Calculated properties

Crystal, Symmetry, System, Functional, Remark, Result, experimental value
BiSeBr, P21/m, -, rVV10, -, volume 32.9 Å³ per atom, -
Ba2SrV2O8, R-3m, -, PET-MAD-S 1.6 (machine-learned potential), doubtful: the cell and its end members may not have kept one structure, energy of mixing from Ba3V2O8 and Sr3V2O8 in the R-3m structure 15.70 meV/atom, -
Y3In2Al, P4/mmm, -, r2SCAN meta-GGA, -, density 5.706 g/cm³; mean distance to the nearest neighbour 3.211 Å; lattice constant a 3.458 Å; lattice constant c 12.74 Å; mean distance from the Y site to its 12 nearest neighbours 3.312 Å, -
Pd2CuSn, I4/mmm, (010) in-plane biaxial strain of -1.5%, TM, -, volume 15.0 Å³ per atom, -
La2LiCuZn4, Amm2, -, vdW-DF-cx, -, density of states within about 0.2 eV of the Fermi level 0.556 states/eV per atom, -
La4RuIr, Cmmm, -, DFT (PBEsol), -, formation energy -0.34 eV per atom, -
Y2Sc2Se3S, Pm, (001) in-plane biaxial strain of -1%, HISS, -, volume 21.0 Å³ per atom, -
Zr2Ti2GeSi, P4mm, "(001) plane strained biaxially by +2%, remaining dimensions unchanged", HISS, without LO-TO splitting, highest zone-center phonon 340 cm⁻¹, -
Sr2AuBiO6, C2/m, +1.6% biaxial strain in the (010) plane, r2SCAN meta-GGA, -, calculated smallest direct gap 1.911 eV, -
PtHgF6, R-3, -, DFT-LDA, -, calculated band gap 1.86 eV, -
YRu2P2, I4/mmm, on the lattice of ScRu2P2, HSE06 hybrid DFT, -, calculated band gap 0.00 eV, -
In2Al4P5As, P3m1, -, TASK, -, electron effective mass 0.36 electron masses, -
Cs2Li4BiSb, Pmm2, -, r2SCAN+D4, doubtful, hole mass (harmonic mean over directions) 0.342 m_e, -
La2Hf2O7, C2/m, -, DFT (PBEsol), -, volume 17.8 Å³ per atom, -
ZrZn2, P63/mmc, -, r2SCAN+SOC, -, formation energy -0.27 eV per atom, "ZrZn2 (Fd-3m): formation enthalpy = -148 kJ/mol, or -0.512 eV/atom (298 K)"
Cu2MnSiSe4, I-42m, -, r2SCAN meta-GGA, without LO-TO splitting, highest zone-center phonon 400 cm⁻¹, -
Li2BeSi, F-43m, -, PET-OMat-S (machine-learned potential), -, lowest optical phonon at the zone centre (negative if imaginary) 322.3 cm⁻¹; mean lattice thermal conductivity at 300 K 6.133 W/(m K); mean lattice thermal conductivity at 300 K with a single isotope of each element 6.246 W/(m K), -
SrCaBi2O6, R3, -1.5% biaxial strain in the (10-10) plane, revPBE0, -, volume 15.3 Å³ per atom, -
Ba2Ac2O4IBr, Amm2, -, MACE-MPA-0 (machine-learned potential), -, highest zone-centre vibration of the computed cell 506.4 cm⁻¹; energy of mixing from BaAcO2I and BaAcO2Br in the I4mm structure 8.025 meV/atom, -
Si3GeSn2, I-4m2, -, DFT (PBEsol), -, elastic constant C33 109.0 GPa; elastic constant C44 52.13 GPa; Poisson's ratio (Hill average) 0.237; Vickers hardness (empirical estimate) 6.426 GPa; longitudinal speed of sound in a polycrystal 5.314 km/s; transverse speed of sound in a polycrystal 3.120 km/s, -
BAlAs2, Pmm2, "(001) plane strained biaxially by +3%, remaining dimensions unchanged", DFT (PBEsol), -, lowest optical phonon at the zone centre (negative if imaginary) 74.65 cm⁻¹, -
SrAgO2, C2/m, -, HSE06 hybrid DFT, -, calculated smallest direct gap 1.713 eV, -
BaSrLaTaO6, R3, -, DFT (PBEsol), -, electron effective mass 0.82 electron masses, -
Cs2RuBr6, Fm-3m, -, SevenNet-l3i5 (machine-learned potential), -, shear modulus (Hill average) 4.63 GPa; Young's modulus (Hill average) 11.89 GPa; elastic constant C11 13.78 GPa; elastic constant C12 6.88 GPa; elastic constant C44 5.64 GPa; Poisson's ratio (Hill average) 0.284, -
Zn2CdSe3, I212121, -, Stillinger-Weber (force field), -, volume 23.2 Å³ per atom, -
YRh, P63/mmc, -, MACE-MPA-0 (machine-learned potential), without LO-TO splitting, highest zone-center phonon 153 cm⁻¹, -
Hf2Zr2CN3, P-3m1, -, DFT (PBEsol), -, phonon-limited resistivity at 300 K 19.2 μΩ cm, -
In2Al2AsSb3, P-4m2, -, HSE06 hybrid DFT, -, volume 30.5 Å³ per atom, -
Na2Ca2AsP, P-4m2, -, DFT (PBEsol), -, static dielectric constant 10.4, -
InPS2Se2, P1, -, DFT-LDA, -, calculated band gap 1.66 eV, -
La2ZnAl3, R-3m, constrained to the Sc2ZnAl3 lattice, DFT (PBEsol), -, density of states within about 0.2 eV of the Fermi level 0.390 states/eV per atom, -
CsTlZrF6, P312, -, PET-MAD-S 1.6 (machine-learned potential), -, bulk modulus 16 GPa, -